We ran transition-state theory on r²SCAN+rVV10 on a single In adatom on bare GaN(10-10) (remark: this method missed its lab check on barriers; the search for paths was incomplete; a saddle lies slightly off the traced path; a lower route may have been missed; the prefactor is assumed, and may be tenfold off) and found that its rate per path of hopping in the easiest direction (25 °C) is 2.4e+07 s⁻¹, its rate per path of hopping in the easiest direction (100 °C) is 3.7e+08 s⁻¹, its rate per path of hopping in the easiest direction (250 °C) is 9e+09 s⁻¹ and its rate per path of hopping in the easiest direction (400 °C) is 5.6e+10 s⁻¹. We ran r²SCAN on r²SCAN+rVV10 geometries on a free-standing (111) film of 6 cation layers cut from cubic (fluorite, Fm-3m) CeO2 (1×2 cell, bare, doped with 1 Zr for Ce per 102 Å² cell, dopants in the outermost cation layer) (remark: the same calculation in r2SCAN+rVV10 missed its lab check) and found that its segregation energy from the film's middle (negative if favorable) is 0.136 eV per Zr. When the splitting of surface-bound HfNF₃ into surface-bound HfF₃ and one nitrogen adatom on the hafnium/nitrogen-terminated (100) face of HfN is calculated with rev-vdW-DF2 (remark: this method missed its lab check; the saddle has no imaginary mode on a rigid slab), the activation barrier from the adsorbed reactant is 3.15 eV. We ran RPBE + harmonic transition-state theory on rescaled rev-vdW-DF2 geometries and vibrations on inward hopping of S at the Ta (110) facet (1.6 S/nm², most stable site at depth ≤ 2.15 Å → most stable site at 2.15–4.3 Å depth) (remark: not checked against measurements; a host atom moved far off its site; the saddle leads to a state with a displaced host atom) and found that its log10 of the rate constant in s⁻¹ (200 °C) is -6.9, its log10 of the rate constant in s⁻¹ (300 °C) is -3.5 and its log10 of the rate constant in s⁻¹ (400 °C) is -1.1. We ran HSE06-D3(BJ)//r²SCAN+rVV10 on the reaction O-H* + Si2Cl6 → O-Si(SiCl3)Cl2* + HCl (first ligand exchange; SiCl3 = trichlorosilyl) on 4H-SiC(0001) fully terminated by OH on the top-layer Si atoms, one per atom (slab area 0.98 nm² per cell) (remark: on the hexagonally stacked one of this polytype's two terraces) and found that its calculated gap of the thin slab with its surface states (before the step) is 3.38 eV, its highest occupied level of the slab (before the step, relative to vacuum) is -6.31 eV, its lowest unoccupied level of the slab (before the step, relative to vacuum) is -2.92 eV, its calculated gap of the thin slab with its surface states (after the step, with any gaseous product gone) is 3.38 eV, its highest occupied level of the slab (after the step, with any gaseous product gone, relative to vacuum) is -6.96 eV and its lowest unoccupied level of the slab (after the step, with any gaseous product gone, relative to vacuum) is -3.58 eV. We ran DD-r²SCAN on Va_Sr in tetragonal SrTiO₃ (spin-polarized, total moment 1 μB at charge state -1 and 0 μB at charge state -2) (remark: one charge is never the lowest (negative U); depends on the cell's size; may include a distortion of the host itself; such barriers missed their lab check, and real ones can be far lower) and found that its classical capture barrier from the configuration-coordinate curves (electron capture at charge -1) is 0.80 eV. When Coᵢ in cubic Sc₂O₃ (space group Ia3̄) (using elemental reference phases for the atomic chemical potentials) is calculated with hybrid DFT (HSE06) (remark: a lower state may be missing; a hybrid suits this metal reservoir poorly; not checked against measurements), the formation energy with Fermi level at valence band top (charge -2) is 15.32 eV. When Sn_P at the (111) CTB in BP (space group F4̄3m) (twinned by rotation, not reflection, net charge -1) is calculated with r²SCAN (VASP), the Bader charge of Sn (on the site nearest the fault plane) is 0.7 e, the shortest Sn-B distance (on the site nearest the fault plane) is 2.174 Å, the displacement of Sn off its site (on the site nearest the fault plane) is 0.01 Å, the Bader charge of Sn (far from the fault) is 0.7 e, the shortest Sn-B distance (far from the fault) is 2.171 Å and the displacement of Sn off its site (far from the fault) is 0.00 Å. We ran HSE06 + transition-state theory with r²SCAN prefactors on interstitial hydrogen in amorphous indium gallium zinc oxide (In:Ga:Zn = 2:2:1) (N = 168 atoms, sample 5) (remark: a learned potential made the glass; the activation energy is too high, to judge by measurements) and found that its log10 of the diffusivity's Arrhenius prefactor in cm²/s (charge +1, 100 to 400 °C) is -0.7. We ran r²SCAN+rVV10 on a shorted capacitor of polar (Pca21) ZrO2 (001) between Mo(110) electrodes (8 cation planes thick, bcc Mo strained to fit the film, abrupt single-domain model, polarization counted from cubic fluorite, with 1/2 O added and 1/2 H added for each outermost cation at its top interface, polarized toward the top interface, planes counted from the interface that the polarization points away from) (remark: not checked against measurements) and found that its density of states at the Fermi level in cation plane 1 is 0.081 per eV per cation, its density of states at the Fermi level in cation plane 2 is 0.0049 per eV per cation, its density of states at the Fermi level in cation plane 3 is 0.00027 per eV per cation, its density of states at the Fermi level in cation plane 4 is 2.6e-05 per eV per cation, its density of states at the Fermi level in cation plane 5 is 2.6e-05 per eV per cation and its density of states at the Fermi level in cation plane 6 is 0.00032 per eV per cation. We ran PBEsol on HSE06 geometries on Sc_Hf in HfZrO₄ (space group Pc) (polar orthorhombic phase, Hf and Zr in alternate (001) planes, charge 0, spin 1/2, about C1 symmetry, nucleus: Sc with 7 O at 2.11 to 2.32 Å, part of the defect, 2.16 Å from the atom with the most spin) (remark: not checked against measurements; a lower, rearranged state exists) and found that its quadrupole coupling eQVzz/h of ⁴⁵Sc is 7.25 MHz. When CH₃CHCH₂* dissociating to CH₃CHCH* + H* on Al/Cu-terminated θ-CuAl₂(101) is calculated with harmonic transition-state theory on r²SCAN+rVV10//rev-vdW-DF2 (remark: the same calculation in rev-vdW-DF2 missed its lab check on barriers), the log10 of the forward rate constant in s⁻¹ (200 °C) is 4.9, the log10 of the forward rate constant in s⁻¹ (300 °C) is 6.4, the log10 of the forward rate constant in s⁻¹ (400 °C) is 7.4, the log10 of the backward rate constant in s⁻¹ (300 °C, per site at unit coverages) is 1.1 and the log10 of the reaction probability per collision from the gas (300 °C) is -6.9. We ran PBE0-D3(BJ)/SMD//B3LYP-D4 on the aqueous cleavage of the Si-O bond of SiF3-OTi(OH)3 (a cluster model of a silicate of Ti) by HF with H3O⁺ (3 further explicit waters, etchant at 1 mol/L, its parts already together, associative path) (remark: this method missed its lab check; includes the metal's uptake of water; the metal may hold too few waters; forms with a further bridge, which can be much lower, were left out) and found that its Gibbs energy of the reactant complex relative to the separated reactants (25 °C) is 8.9 kJ/mol, its Gibbs energy of the first transition state relative to the separated reactants (Si-F forms and 2 H transfers, 25 °C) is 18.2 kJ/mol, its Gibbs energy of the first intermediate relative to the separated reactants (adduct, 25 °C) is -15.0 kJ/mol, its Gibbs energy of the second transition state relative to the separated reactants (Si-O forms, 25 °C) is 9.1 kJ/mol, its Gibbs energy of the second intermediate relative to the separated reactants (adduct, 25 °C) is -8.7 kJ/mol and its Gibbs energy of the third transition state relative to the separated reactants (Si-O breaks and H transfer, 25 °C) is 26.7 kJ/mol. When a C atom (bonded to H, 2 C and Hf, and to Mo of the surface) of intact adsorbed Hf(MeCp)2Me(OMe) on adsorbate-free Mo (110) facet (0.65 nm⁻² coverage) is calculated with r²SCAN ΔSCF on r²SCAN+rVV10 geometries (remark: its lab check passed, but had no case like this; partly dissociated, with a bond stretched by over 18%; at best metastable, as a reacted form is lower), the core-level C 1s binding energy (from the Fermi level, calibrated to one measured line) is 284.74 eV. When NbH3Cp2 adsorbed on Si-terminated NbSi2(10-12) precovered with 4.9 I per nm² (cell cross-section 2.05 nm^2) is calculated with rev-vdW-DF2 (remark: this method missed its lab check on clean surfaces; the surface itself rearranges; the clean surface was searched harder than the layer), the change in adsorption energy from the clean surface (positive if weaker) is 0.40 eV. When an ordered monolayer of the sulfonic acid C12H26O3S (R-SO3H → RSO3* + ½ H2, R = dodecyl) on bare Ag(111) (3.97 molecules per nm², 2 per cell) is calculated with optB88-vdW on rev-vdW-DF2 geometries (remark: this kind of calculation missed its lab check; such changes were mostly too negative; noisy by about 0.05 eV), the change in work function on coating is -0.99 eV.